* NiAs-type IrSn, Fuchs–Sondheimer p = 0, no grain-boundary scattering, averaged over orientations: RPBE + a Boltzmann size-effect model (remark: not checked against measurements; its bulk resistivity comes from a calculation that missed its lab check) 295 K resistivity of a square nanowire, 5 nm × 5 nm cross-section 35.2 μΩ cm, 295 K resistivity of a square nanowire, 10 nm × 10 nm cross-section 23.2 μΩ cm, 295 K resistivity of a square nanowire, 20 nm × 20 nm cross-section 17.1 μΩ cm, 295 K resistivity of a square nanowire, 50 nm × 50 nm cross-section 13.5 μΩ cm
* CF₂ adsorbate on a substrate-free WSe₂ monolayer, not dissociated, surface concentration 0.66E14 cm-2: rev-vdW-DF2//r2SCAN+rVV10 (remark: not checked against measurements) Ead (negative values indicate attraction to the surface) -0.16 eV
* polar dissociation of an isolated RhH(CO)₄ molecule to Rh(CO)₄⁺ and H⁻ by electron impact: ωB97M-V//ωB97X-D3(BJ) (remark: not checked against measurements; far from the other functionals) minimum energy thermochemically required for the reaction at 0 K 8.55 eV
* Ge (space group Fd-3m), interstitial F at the 30° Shockley partial, Burgers vector 1/6⟨112⟩, line along ⟨110⟩, glide plane (111), core structure: glide set, with its core atoms paired along the line, one defect per 16.1 Å of line: DFT-r2SCAN (remark: this method missed its lab check in Si) Eb to the dislocation (q = -1, Eb > 0 attractive) 0.76 eV
* amorphous In-Ga-Zn oxide (In:Ga:Zn = 2:1:2), O atom (bonded to 2 In and 1 Zn; 3.92 Å from the defect) at interstitial H (charge -1; as H on metal; nearest metals Zn at 1.6 Å, In at 2.0 Å, Zn at 2.8 Å, Zn at 3.5 Å and Zn at 3.6 Å): DFT-r2SCAN (remark: not checked against measurements; a learned potential made the glass; usually not the lowest form at this charge; without the cell's charged background, about 0.2 eV higher per unit of positive charge; with the core hole its sign may differ) initial-state O 1s core-level binding energy shift relative to the O average in the defect-free film -1.09 eV, initial-state O 1s core-level binding energy shift relative to the same atom in the defect-free structure -0.19 eV
* hydroxylated monoclinic ZrO2(-111), with 4.5 bridging OH per nm², reaction O-H* + MoCl5 → O-MoCl4* + HCl at a full inhibitor layer of aniline (bound by aniline + OH* → C6H6N* + H2O; 2.3 per nm²), 1.33 nm² cell: HSE06-D3(BJ)//r2SCAN+rVV10 (remark: not checked against measurements; from a constrained structure, not a true saddle) transition-state level, with the zero of energy at the separated reactants -1.41 eV, ETS − EIS, with the adsorbed state as initial state (IS) 1.27 eV, ΔETS, inhibited minus uninhibited surface, each at its best site 1.03 eV
* otherwise H-terminated Si(001)-(2×1), reaction SiCl3* + H* → SiCl2* + HCl(g) (elimination from an adsorbed fragment; the group's Cl leaves with the other site's H, and its Si atom bonds to that site) at neighbouring atoms of two dimers in one row (Ge-SiCl3 and Ge-H), periodic surface cell, 2.36 nm²: transition-state theory on HSE06-D3(BJ)//r2SCAN+rVV10 with a CCSD(T) cluster correction (remark: not checked against measurements) base-10 logarithm of the barrier-crossing rate constant in s⁻¹ at 400 °C -10.0, base-10 logarithm of the barrier-crossing rate constant in s⁻¹ at 600 °C -4.5, base-10 logarithm of the barrier-crossing rate constant in s⁻¹ at 800 °C -1.1, base-10 logarithm of the barrier-crossing rate constant in s⁻¹ at 1000 °C 1.3
* the Σ29 (520)[001] symmetric tilt grain boundary in fcc Al: LAK + Landauer transport (remark: the same calculation in r2SCAN missed its lab check) area-normalized resistance 0.376 fΩ m², ⟨R⟩, average electron reflection probability 34.5 %, G/A (Landauer) 0.9172 ×10¹⁵ S/m²
* Ru (space group P63/mmc), Os on Ru's site at the prismatic ⟨a⟩ edge dislocation, Burgers vector 1/3⟨11-20⟩, line along [0001], glide plane (1-100), one defect per 8.5 Å of line: DFT-PBEsol bulk value of the shortest Os bond length 2.63 angstrom, Löwdin charge of Os in the bulk 0.24 e
* W(110) with adsorbed AlBr₂: rev-vdW-DF2 (remark: this method missed its lab check; a bond is so stretched that an adsorbate may be little more than its pieces; some starts fell apart, so it may be short-lived) formation energy w.r.t. Al(s) + HBr(g) + H₂(g) -4.32 eV
* elementary step *C₂H₅ → *C₂H₄ + *H over Sc/Si-terminated ScSi(010) (lattice parameters ordered c < a < b): harmonic transition-state theory on rev-vdW-DF2 (remark: this method missed its lab check on barriers) log10 of the rate constant of the forward reaction in s⁻¹ at 200 °C 5.3, log10 of the rate constant of the forward reaction in s⁻¹ at 300 °C 6.7, log10 of the rate constant of the forward reaction in s⁻¹ at 400 °C 7.7, lg(k_rev/s⁻¹) at 300 °C, site-normalised, unit coverages 8.8
* beta-Si3N4 (space group P63/m), interstitial Si, net spin 1 μB at charge -3 and 0 μB at charge -4, in a metastable form at charge -4: HISS (remark: an unsure charge correction; such values missed their lab check) reorganisation energy λ for q = -3, starting at the q = -4 equilibrium geometry 0.67 eV, Huang–Rhys S of the final charge state -3 after a vertical transition at the geometry of charge state -4 8.6, ħω_eff, charge state q = -3, along the -3/-4 configuration coordinate 66 meV, reorganisation energy λ for q = -4, starting at the q = -3 equilibrium geometry 0.65 eV, Huang–Rhys S of the final charge state -4 after a vertical transition at the geometry of charge state -3 8.3, ħω_eff, charge state q = -4, along the -3/-4 configuration coordinate 66 meV
* Be-doped wurtzite ZnO with Be on 25% of cation sites, zero stress, one Zn₃₆Be₁₂O₄₈ special quasirandom structure (SQS), single-domain: DFT-HSE06 (remark: not checked against measurements) stiffness coefficient C11 244 GPa, stiffness coefficient C12 124 GPa, stiffness coefficient C13 106 GPa, stiffness coefficient C33 234 GPa, stiffness coefficient C44 56 GPa
* H₃PO₄-mediated Si–O cleavage in the Si(OH)₃-OAs(OH)₂ model of arsenic-doped oxide in aqueous solution, 1 M etchant, 3 more waters treated explicitly, associative channel: ωB97M-V/C-PCM//B3LYP-D4 (remark: this method missed its lab check; in ωB97M-V/SMD it lies below a neighboring minimum, so is no barrier from that side) Gibbs free energy change from the isolated reactants to the second transition state (hydrogen transfer) at 25 °C 47.9 kJ mol⁻¹
* Al₂O₃ on In₀.₅Ga₀.₅As(001) with cation termination, O atom (bonded to 3 Al at 1.76 to 1.90 Å; 4.1 Å from the defect's centre; 2.8 Å into the amorphous Al2O3 from the interface) at an O vacancy (charge 0; 5.8 Å into the amorphous Al2O3 from the interface) in a stack: DFT-HSE06 (remark: one small model of the interface; the alloy is an ordered stand-in) q_O (IAO, ground state) -0.91 e
* reaction Al(CH3CH(CH2)CH3)2Cl* → Al(CH3CH(CH2)CH3)Cl* + CH3CH(CH2)CH3* on Al-terminated θ-CuAl2(001): harmonic transition-state theory on r2SCAN+rVV10//rev-vdW-DF2 (remark: the same calculation in rev-vdW-DF2 missed its lab check on barriers) log10 of the rate constant of the forward reaction in s⁻¹ at 200 °C 7.3, log10 of the rate constant of the forward reaction in s⁻¹ at 300 °C 8.2, log10 of the rate constant of the forward reaction in s⁻¹ at 400 °C 8.8, lg(k_rev/s⁻¹) at 300 °C, site-normalised, unit coverages 7.6, log10 γ at 300 °C, γ = reaction probability per gas-surface collision 0.0
* gaseous AlH2(N(CH3)2), 10 Pa diluted in 100 Pa N₂: unimolecular rate theory on CCSD(T)//PBE0-D3(BJ) (remark: the same calculation in ωB97M-V missed its lab check on main-group rates) log10 of the total first-order rate constant for one-step unimolecular decomposition, in s⁻¹, at 100 °C -9.7, log10 of the total first-order rate constant for one-step unimolecular decomposition, in s⁻¹, at 200 °C -4.7, log10 of the total first-order rate constant for one-step unimolecular decomposition, in s⁻¹, at 300 °C -1.6, log10 of the total first-order rate constant for one-step unimolecular decomposition, in s⁻¹, at 400 °C 0.7, temperature where the summed rate of all one-step unimolecular decomposition channels equals 0.01 s⁻¹ 285 °C
* CH3NHCH adsorbed on Rh(111): RPBE//rev-vdW-DF2 (remark: the same calculation in rev-vdW-DF2 missed its lab check) formation energy w.r.t. CH₄(g) + NH₃(g) + H₂(g) 2.51 eV
* CHCHCCHO* → CHCHCCO* + H* on Cu(111): r2SCAN+rVV10//rev-vdW-DF2 (remark: not checked against measurements) reaction energy with each species adsorbed separately 0.37 eV
* isolated system of one neutral iodine atom and one neutral platinum atom, spin-polarized (unrestricted), lowest state found: scalar-relativistic r2SCAN ⟨S²⟩ value at R = 1.5 Å 0.76, ⟨S²⟩ value at R = 1.6 Å 0.76, ⟨S²⟩ value at R = 1.8 Å 0.76, ⟨S²⟩ value at R = 2 Å 0.76, ⟨S²⟩ value at R = 2.2 Å 0.77
* vacuum-separated Hf₀.₅Zr₀.₅O₂ (101) slab containing 8 cation planes and constructed from the non-centrosymmetric orthorhombic structure (space group Pca2_1), polar c axis, layer-by-layer Hf/Zr ordering, 3 adsorbed H₂O per face per 37 Å² surface unit cell: r2SCAN+rVV10 (remark: not checked against measurements; it may have no barrier to the lower form; only metastable) avg. O bond length (O CN = 3, positive polar face) 2.09 angstrom, mean net Bader charge of O coordinated to 3 metal atoms at the positive polar face -1.32 e, average bond length of OH coordinated to 1 cation on the positively polarized surface 2.12 angstrom, mean Bader charge on OH bonded to 1 cation at the positive polar face -0.71 e, mean bond distance to the cations for 2-coordinate OH on the positively polarised face 2.17 angstrom, mean Bader charge on OH bonded to 2 cations at the positive polar face -0.70 e
* aqueous cleavage of the Hf-O bond of Hf(OH)3-OZr(OH)3 (a cluster model of doped or mixed HfO2) by water, hydrolysis in pure water, 3 additional explicit water molecules: PBE0-D3(BJ)/SMD//B3LYP-D4 (remark: this method missed its lab check; the change with temperature is unreliable; the metal has fewer neighbors than in many solids, so may react far more easily than its film; the metal may hold too few waters; ωB97M-V's barriers on metals are below measured ones; forms with a further bridge, which can be much lower, were left out) log10 of the per-bond transition state theory rate in s⁻¹ at 80 °C in pure H2O 5.4, log10 of the per-bond transition state theory rate in s⁻¹ at 160 °C in pure H2O 6.6
* diamond (carbon), gadolinium substitutional (Gd(C)): DD-RSH-CAM nearest-neighbour Gd–C distance, charge state +2 1.94 angstrom, displacement of Gd from the lattice site in charge state +2 0.33 angstrom, nearest-neighbour Gd–C distance, charge state +1 1.94 angstrom, displacement of Gd from the lattice site in charge state +1 0.28 angstrom, nearest-neighbour Gd–C distance, charge state 0 1.94 angstrom, displacement of Gd from the lattice site in charge state 0 0.30 angstrom
* the gas-phase dissociative electron attachment e⁻ + SiH2(iPr) → SiH(iPr)⁻ + H: PBE0-D3(BJ)//ωB97X-D3(BJ) (remark: not checked against measurements) minimum energy thermochemically required for the reaction at 0 K 1.99 eV
* amorphous SiBCN with 8 at.% H (Si₂₈B₂₄N₅₄C₈H₁₀ model), reaction Si-N + NH3 → Si-NH2 + H-N of one molecule with one Si-N bond, single typical site: bond length 1.75 Å, Si under attack with 4 N neighbors, departing N with 3 Si neighbors and angles to the bond of 99° and 125°: rev-vdW-DF2 on r2SCAN+rVV10 geometries (remark: the same calculation in r2SCAN+rVV10 missed its lab check on reaction energies; the glass is a bond-switching model; this glass's gap and easiest reactions may be those of defects; the attacked bond doesn't fully break; the search may have missed a lower form) net reaction energy E_rxn (reference: molecule in vacuum and empty glass matrix, negative values favorable) 3.64 eV
* vacant O site in low-density amorphous InGaZnO₄ (mass density 5.53 g/cm³), arithmetic mean over O sites with 4-fold coordination by In: DFT-r2SCAN (remark: a learned potential made the glass; not checked against measurements) ΔE relative to the O-site average, q = +2 -0.09 eV
* Si vacancy on Ni-terminated δ-Ni2Si(100), bulk-terminated, minimum-surface-energy termination: DFT-r2SCAN (remark: not checked against measurements; its lowest form is Ni vacancy plus Ni on Si's site; uses lower magnetic states in which it wasn't relaxed) effective formation energy E_f,eff at T = 300 °C, referenced to the stoichiometric bulk 1.45 eV
* gas-phase reaction Sb(SiMe3)3 + NH3 → Sb(SiMe3)2(NH2) + SiHMe3: transition-state theory on CCSD(T)//PBE0-D3(BJ) (remark: not checked against measurements; the barrier from the reactants' complex may be much higher) log10(k′/s⁻¹), with k′ the pseudo-first-order rate constant at 100 Pa co-reactant and 200 °C -24.1, log10(k′/s⁻¹), with k′ the pseudo-first-order rate constant at 100 Pa co-reactant and 300 °C -19.4, log10(k′/s⁻¹), with k′ the pseudo-first-order rate constant at 100 Pa co-reactant and 400 °C -16.1
* rutile-phase TiO₂ containing 2 Al in place of Ti and 1 vacant O site per 8 formula units, most stable candidate in the search, -1% biaxially strained (001) layer with Cm symmetry, rutile prototype axes with b ≥ a, monodomain at 0 K with no strain relaxation: r2SCAN+rVV10 with PBEsol's Born charges and ε∞ (remark: this method missed its lab check; undoped rutile TiO2 comes out much too soft) through-thickness large-signal dielectric constant κ for a ±1 MV/cm field swing 63.8, polarisation response to a 1 MV/cm field normal to the film, in the less polarisable sense 5.34 μC cm⁻², energy-storage density W at 1 MV/cm normal to the film in the stiffer sense 2.59 J/cm³
* reaction SiHCl2* → SiCl2* + H* on tetragonal WSi2(112): non-spin-polarized r2SCAN+rVV10//rev-vdW-DF2 (remark: the same calculation in rev-vdW-DF2 missed its lab check; these minima needn't be the lowest) forward activation energy from the local minimum immediately preceding the transition state 0.581 eV, intrinsic reverse barrier from the local minimum adjoining the transition state on the product side 0.835 eV
* crystalline GaF₃ (space group R-3c), etch reaction GaF3(s) + H(Me2amd)(g) → GaF2(Me2amd)(g) + HF(g) (Me2amd = N,N'-dimethylacetamidinate): HSE06-D3(BJ)//r2SCAN+rVV10 (remark: only r2SCAN+rVV10 has a lab check's verdict) overall ΔE per removed atom 1.76 eV
* H₂S/TiO₂-terminated tetragonal SrTiO₃(001) (clean), not dissociated, surface concentration 0.83E14 cm-2: RPBE-D3//r2SCAN+rVV10 (remark: not checked against measurements; the real surface's reconstruction is left out) Ead (negative values indicate attraction to the surface) -0.57 eV